We ran LDA+SOC on ZnAg₂La₄Mg (R3̄m) and found that its density of states within about 0.2 eV of the Fermi energy is 1.175 states/eV per atom.

We ran DFT-LDA on Na₂CsCl₃ (P3̄m1) and found that its direction-averaged hole mass m_h (harmonic mean) is 1.096 mₑ, its modulus of rigidity (Hill average) is 13.03 GPa, its Young's modulus E in the Hill approximation is 33.59 GPa, its second-order elastic constant C11 is 38.41 GPa and its second-order elastic constant C12 is 15.25 GPa.

When Ru₄NbGe₃ (I4/mmm) is calculated with SCAN, the density of states within about 0.2 eV of the Fermi energy is 0.824 states/eV per atom.

When MoGeO4 (P-421m) is calculated with MACE-MPA-0 (machine-learned potential), the lowest zone-centre optic mode frequency (negative when imaginary) is 134.0 1/cm.

We ran r2SCAN meta-GGA on ScIrTiSi2 (C2/m) and found that its enthalpy of formation is -0.96 eV atom⁻¹.

When Al₄Pd₅Mg (P4/mmm) (biaxially strained by -3% in the (100) plane, cell otherwise fixed) is calculated with r2SCAN meta-GGA (remark: doubtful), the strain energy E_s is 27.79 meV atom⁻¹.

When FeSbO₄ (I4₁md) is calculated with r2SCAN meta-GGA, the magnetic moment per atom is 0.00 μB/atom.

We ran DFT-LDA on GaMnPdBa (R3m) and found that its magnetic moment per atom is 0.83 μB/atom.

When Pt₄Mg₂B (Cmmm) ((001) in-plane biaxial strain of -1%) is calculated with r²SCAN+SOC, the calculated E_g is 0.00 eV.

We ran HSE06 hybrid DFT on Zn₃Cd₄S₆Se (R3m) and found that its enthalpy of formation is -0.79 eV atom⁻¹.

We ran r²SCAN+SOC on In₂CuSbSe₂ (I4̄m2) and found that its enthalpy of formation is -0.40 eV atom⁻¹.

We ran DFT-LDA on In₃Sc₂YN₆ (Cm) (remark: doubtful) and found that its direction-averaged hole mass m_h (harmonic mean) is 0.600 mₑ.

When GeSb₂Se₂Te₂ (R3̄m) (pressure: 1 GPa) is calculated with r2SCAN meta-GGA, the a-axis lattice constant is 4.130 angstrom, the cell parameter along the c axis is 37.48 angstrom, the density is 6.561 g/cm³, the mean nearest-neighbour (NN) spacing is 2.884 angstrom, the d_min(Se–first shell) is 2.877 angstrom and the distance from selenium to the furthest atom in its first coordination sphere is 3.153 angstrom.

When Bi₂GeN₂O₂ (P3̄m1) is calculated with r2SCAN meta-GGA, the average electron effective mass is 0.43 mₑ.

We ran rev-vdW-DF2 on C₆Cl₆ (P2₁/c) and found that its calculated E_g is 3.23 eV.

When Mo₃WS₆Se₂ (Imm2) (sheared by +1.8% between the [001] and [100] axes) is calculated with r²SCAN+D3(BJ), the mean nearest-neighbour (NN) spacing is 2.415 angstrom, the d_min(S–first shell) is 2.387 angstrom and the distance from sulfur to the furthest atom in its first coordination sphere is 2.416 angstrom.